Simulation summary

[r2SCAN shifted to the HSE06 gap] Li3Sc(BO3)2 (space group P21/c): b-axis refractive index at 589 nm = 1.67, n(589 nm) at 20° from c = 1.69, n(589 nm) at 50° from the a axis = 1.71
[DFT (r2SCAN)] Mn2NiPtN (space group P4/mmm): N 2p electron count per atom (filled states) = 4.4, occupied N 2p band center relative to the Fermi level = -6.09 eV
[r2SCAN + spin-orbit coupling] NaAsBr4 (space group C2/c): magnitude of the valence-band spin splitting = 0.00 meV, linear spin-splitting coefficient for holes = 0.00 eV Å, conduction-band spin splitting = 0.00 meV, spin-splitting parameter α of the conduction band = 0.00 eV Å
[DFT (r2SCAN)] Mg6CuIn (space group I4/mmm): magnitude of e²qQ/h at the In site = 20.1 MHz, highest nuclear quadrupole resonance frequency of indium = 3.36 MHz
[r2SCAN + spin-orbit coupling] W13Mn3 (space group Amm2): magnetocrystalline anisotropy constant = 7.06 MJ/m³, magnetocrystalline energy = 3.6 meV per magnetic atom, μ₀H_a = 60 T, magnetic hardness parameter √(K/(μ₀M_s²)) = 10.16, theoretical limit of the magnetic energy product (BH)_max = 17 kJ/m³, spin magnetization = 0.29 T
[r2SCAN+rVV10] Cs4Y3UTe8 (space group R-3m): 300 K effective density of valence-band states N_V = 1.5e+20 per cm³, spacing between the uppermost valence band and the next one of like spin = 0.00 eV, separation of the valence-band edges of the two spin channels = 1.30 eV
[DFT (r2SCAN)] Sc2ZrCu4Ge4 (space group Immm): absorptive part of the interband relative permittivity at 3 eV = 18, absorptive part of the interband relative permittivity at 5 eV = 10
[DFT (r2SCAN)] BaLa14Y (space group Amm2): volume = 39.0 Å³/atom
[DFT (r2SCAN)] MgNiSi (space group I4/mmm): unscreened Drude plasma frequency ħω_p = 5.24 eV, minimum unscreened plasma energy over polarizations = 3.27 eV, lowest plasmon frequency = 16.72 eV, −ε_1/ε_2 at 633 nm = 0.29, α_s (opaque sample) = 43 %, T_lum (film thickness 10 nm) = 39 %
[r2SCAN+U] Mg30ZnVO32 (space group P4/mmm): mean Mg Bader volume = 4.5 Å^3, mean Zn Bader volume = 8.5 Å^3, mean V Bader volume = 9.4 Å^3, mean O Bader volume = 13.9 Å^3
[DFT (r2SCAN)] Ag3TeSe (space group R32): perceptual lightness L* = 65, redness (a*) = 5, yellowness (b*) = 9, chroma in the CIE L*a*b* colour space = 11
[DFT (r2SCAN)] Sr3Mg2Al7 (space group R-3m): perceptual lightness L* = 84, redness (a*) = -2, yellowness (b*) = 0.00, chroma in the CIE L*a*b* colour space = 2
[r2SCAN+rVV10] Cs3TiTe3 (space group C2/m): largest magnetic moment from the spin density integrated over an atomic sphere = 0.45 μB
[DFT (r2SCAN)] Ca2CuGa (space group P21/m): real permittivity ε′ at 633 nm = -8.1, optical dielectric constant (imaginary part, 633 nm) = 9.6
[DFT (r2SCAN)] zinc metaarsenite (ZnAs2O4) (space group P42/mbc): hole effective mass m_h* in the (001) plane = 2.4 mₑ, hole effective mass along the c axis = 1.3 mₑ
[r2SCAN+rVV10 shifted to the HSE06 gap] Tl2YGaCl6 (space group R-3): direct absorption edge (α = 1 μm⁻¹) = 4.21 eV, calculated onset energy in excess of the band gap E_g = 0.55 eV, direct absorption edge (α = 10 μm⁻¹) = 4.47 eV, absorption coefficient at 589 nm from direct transitions = 0.00 per μm, ideal solar conversion efficiency of a 0.5 micron thick PV cell without phonon-assisted absorption = 0.1 %